Calculated properties

amorphous SiO2/predominantly crystalline HfO2 with an oxide layer of 50% rubidium and 50% terbium / r2SCAN meta-GGA (remark: a learned potential made the glass) / Vt shift: -1.155 V / thickness increment Δt: 2.743 Å / formation energy E_f per cation (crystalline oxide reference): -1.024 eV
hexagonal zirconium (10-10)/wolframite indium niobate (010) interface / r²SCAN+rVV10 (remark: this method failed a lab check: work of separation) / work of separation: 3.26 J/m2
orthorhombic germanium monosulfide (100)/rhombohedral antimony telluride (0001) interface / r²SCAN+rVV10 / work of separation: 0.33 J/m2 / minimum distance across the interface d_min: 3.58 Å / interface dipole: 0.00 eV
rhombohedral antimony (0001)/tetragonal BaAu2O4 (110) interface / r²SCAN+rVV10 (remark: this method failed a lab check: work of separation) / work of separation: 1.63 J/m2
Cd2SeTe (110) with a scandium monosilicide overlayer / r²SCAN with HSE06 band edges (remark: this method failed a lab check: a barrier's change between two contacts on one III–V crystal; this method failed a lab check: a barrier's change between two nitrides or other such compounds on Si or Ge) / n-type Schottky barrier: 0.09 eV / p-type Schottky barrier: 1.00 eV
tetragonal molybdenum disilicide (001)/cubic hafnium oxide (111) interface / r²SCAN+rVV10 (remark: this method failed a lab check: work of separation) / work of separation: 1.60 J/m2
1L-GaSe on a gold (110) electrode / r²SCAN+rVV10 / unrelaxed work of separation W_sep: 0.596 J/m2 / interface distance d: 2.60 Å / WF of the contact: 5.007 eV / shift of the vacuum level caused by the 2D overlayer: -0.863 eV
Fm-3m Rh(100) on P-4m2 AlInAs2(001) [zincblende (100)] / r²SCAN+rVV10 (remark: this method failed a lab check: work of separation) / work of separation: 2.78 J/m2
tetragonal Hf3Ge2 (110)/fluorite calcium fluoride (111) interface / r²SCAN+rVV10 / minimum distance across the interface d_min: 2.14 Å / interface dipole: 2.05 eV
Hg0.0625Zn0.9375Te/cadmium selenide heterostructure on GaSb(110) / HSE06+SOC / CBO (second layer − the first layer): -1.198 eV / VBO (first layer − the second layer): 0.813 eV / theoretical bandgap of the first layer: 1.774 eV / theoretical bandgap of the second layer: 1.389 eV
Fm-3m Ca(111) on P63/mmc InSe(0001) / r²SCAN+rVV10 / minimum distance across the interface d_min: 2.82 Å / interface dipole: -2.50 eV
CsCl-type PrHg (111)/trigonal platinum disulfide (0001) interface / r²SCAN+rVV10 (remark: this method failed a lab check: work of separation) / work of separation: 1.54 J/m2